Task: estimate the r²SCAN, against HSE06's band edges result for a substitutional N impurity at the O site in sodium indium tungstate (NaInW2O8) [P2/c, #13].
Answer: donor transition level below the conduction band minimum 3.12 eV, distance of the deepest charge transition level from the closer band edge 2.01 eV and dopant acceptor ionization energy EA − EV 2.01 eV

Task: estimate the QSGW result for tetragonal red lead.
Answer: smallest direct gap from quasiparticle self-consistent GW 3.28 eV

Task: estimate the r²SCAN+rVV10 result for NbBrCl4 [P-1].
Answer: volume 27.0 Å^3/atom

Task: estimate the r2SCAN meta-GGA result for a neutral Te vacancy in Ag2CuSbTe4 [I-42m].
Answer: net moment change per monovacancy (ΔM_vac) 0.00 Bohr magnetons

Q: What does r²SCAN+rVV10 give for CBTSe (BaCu2SnSe4) [Ama2, #40]?
A: The ΔHf is -0.87 eV atom⁻¹.

Task: estimate the r²SCAN+rVV10 result for I2La2Tl [R-3m, #166].
Answer: rigidity modulus 9 GPa and Young's modulus E 23 GPa

Q: What does r2SCAN meta-GGA give for Li2Nb4O11 [C2/c]?
A: The separation between the self-trapped electron level and the bottom of the conduction band is 0.88 eV, the self-trapping energy EST for electrons is 0.18 eV and the self-trapping energy EST of an electron polaron on a metal or metalloid atom is 0.18 eV.

Q: What does DFT (PBEsol) give for C2Hf3O [C2/m, #12]?
A: The magnetic moment per atom is 0.00 μB/atom.

Task: estimate the the study of a defect (r²SCAN, against HSE06's band edges, with one trapped carrier's self-interaction removed) result for a substitutional Li impurity at the Ge site in spinel magnesium orthogermanate.
Answer: defect formation energy (DFE) with EF at the center of the band gap, under defect-favoring growth conditions 5.23 eV

Q: What does the study of doping limits (r²SCAN+rVV10, against HSE06's band edges) give for AlAsSeZn [Pmn2_1, #31]?
A: The p-type Fermi level limit above Ev is 0.34 eV, the E_CBM − E_pin for n-type doping is 0.66 eV and the doping limit (lesser of n-type and p-type) is 0.34 eV.

Q: What does r2SCAN meta-GGA give for Si2Ta3(201) [P4/mbm, #127]?
A: The surface energy per unit area is 2.16 J/m².

Q: What does a search for hops corrected in HSE06 (with a learned potential, which alone relaxed some or all structures) give for Hg2NiO6Te [R-3, #148] (remark: here with no correction for the supercell's size)?
A: The activation energy for oxygen migration by the vacancy mechanism along the most favourable path, calculated with HSE06 is 1.52 eV.

Task: estimate the r2SCAN meta-GGA result for Cu3Pd4(310) [C2/m, #12].
Answer: surface energy per unit area 1.66 J/m²

Q: What does HSE06 hybrid DFT give for CoGe15Se8Te8 [P1, #1]?
A: The calculated band-gap energy is 0.87 eV.

Q: What does r2SCAN meta-GGA give for Sb2SiTi5(100) [I4/mcm, #140] (remark: on (100), next to Ti)?
A: The DFT-r2SCAN reaction barrier for H2O dissociation from the adsorbed molecular precursor is 0.11 eV, the EFS(H2O dissociation, adjacent fragments, r²SCAN) is -3.77 eV and the r2SCAN transition-state energy for H2O dissociation is -1.058 eV.

Q: What does r2SCAN meta-GGA give for BiIn2Te3 [Immm, #71]?
A: The volume is 32.1 Å^3/atom.

Task: estimate the r2SCAN meta-GGA result for Zr4Pd2N [Fd-3m].
Answer: volume 17.4 Å^3/atom

Q: What does HSE06 hybrid DFT give for Ag2CdO4 [I4_1/a, #88]?
A: The calculated smallest direct gap is 2.15 eV and the calculated band gap with SOC is 2.16 eV.

Q: What does r²SCAN+rVV10 give for the (111) surface of PrGeBi [Cmcm]?
A: The electron work function is 3.80 eV.

Task: estimate the the study of adsorption in HSE06+D4 (starting from r²SCAN's structures) result for the (001) surface of KNaGdTaO5 [P4/nmm].
Answer: E_ads of OH (HSE06+D4) 2.17 eV

Q: What does HSE06, as a correction to r²SCAN+rVV10 give for Rb2Te5(110) [C2/m, #12]?
A: The ionization energy (HSE06) is 3.54 eV and the HSE06 electron affinity of the most stable surface is 2.87 eV.

Q: What does r²SCAN+rVV10 give for KSe2Sm [R-3m, #166]?
A: The rigidity modulus is 26 GPa and the Young's modulus E is 65 GPa.

Task: estimate the r²SCAN+U result for Mg6NiO8(100) [Fm-3m, #225] (spin polarisation off).
Answer: surface energy per unit area 1.18 J/m²

Q: What does r²SCAN+rVV10, against HSE06's band edges give for Cd in an interstitial position in ordered Mg0.75Hg0.25Te [P-43m, #215]?
A: The donor transition level below the conduction band minimum is 0.25 eV and the distance of the deepest charge transition level from the closer band edge is 0.25 eV.

Q: What does r²SCAN+rVV10 give for CdGa4S8Zn(120) [P-4, #81]?
A: The surface energy per unit area is 0.94 J/m².

Task: estimate the PET-OMat result for CoGeLa [P4/nmm, #129] (temperature: 1200).
Answer: maximum minus minimum axial CTE (300–1200 K, uMLIP MD) 48.5 10⁻⁶/K

Q: What does r2SCAN meta-GGA give for AlIrLiMg(331) [F-43m, #216]?
A: The surface energy per unit area is 1.28 J/m².

Q: What does r²SCAN+U ΔSCF give for monazite lanthanum phosphate?
A: The Stokes shift energy of trivalent cerium is 0.62 eV.

Q: What does r²SCANh give for La3AgGeS7 [P63]?
A: The magnetic moment per atom is 0.00 μB/atom.

Q: What does r2SCAN meta-GGA give for a neutral Y vacancy defect in MnNi8Y3 [R3m, #160]?
A: The net moment change per monovacancy (ΔM_vac) is 1.59 Bohr magnetons.

Q: What does HSE06 hybrid DFT give for ordered Mg0.75Zn0.25O [P-43m, #215]?
A: The calculated smallest direct gap is 4.45 eV.

Task: estimate the r²SCAN+D4 result for O9Sb2Si3 [P6_3/m, #176] (remark: without LO-TO splitting).
Answer: ω_max(Γ) 1087 cm⁻¹